First-principles data

free-standing (101) slab of tetragonal (P42/nmc) Hf0.5Zr0.5O2 with 6 cation layers, indexed on a 3.6 × 3.6 × 5.2 Å cell, Hf and Zr in alternate planes, bare, doped with 1 Ge for Hf per 45 Å² cell, dopants in the middle layers / one-shot HSE06 on r2SCAN+rVV10 orbitals and geometries (remark: not checked against measurements; the k-mesh can miss a band edge) / ionisation potential referenced to the higher of the two faces' vacuum levels: 7.92 eV / ionization potential (IP) at the face with the lower vacuum level: 7.87 eV / higher-vacuum-level-side electron affinity: 2.56 eV / electron affinity (E_vac − EC), lower-E_vac surface: 2.50 eV / calculated band gap Eg (counting any surface states): 5.36 eV